First-principles data

interstitial H near the interface of nitrided SiO2 on Si(110), 5.1 Å inside a-SiO$_{2}$ from interface 2, coordinated by 1 O (q = +1) or 1 Si (q = -1)
functional: r²SCAN
remark: one site in one model; its depth differs with its charge; the same calculation in HSE06 missed its lab check
E$_{t}$ − E$_{v}$ (+1/-1), Si: 0.43 eV

B on the Si site near the interface of Si$_{4}$O$_{5}$N$_{2}$ on Si(001), d$_{int}$ = 1.1 Å (in Si, from interface #1)
functional: HISS
remark: one site in one model; the same calculation in HSE06 missed its lab check
E$_{t}$ − E$_{v}$ (+1/-1), Si: 0.88 eV

O vacancy with added H and OH near the interface of HfO2/SiO2 on Si(001), 0.1 Å from the upper (001) face of Si, interface 1, into amorphous SiO$_{2}$
functional: r²SCAN
remark: one site in one model; one charge is only metastable; a lower structure may be missing; the same calculation in HSE06 missed its lab check
E$_{t}$ − E$_{v}$ (+2/+1), Si: -0.07 eV
E$_{t}$ − E$_{v}$ (+2/0), Si: -0.42 eV
E$_{t}$ − E$_{v}$ (+1/0), Si: -0.77 eV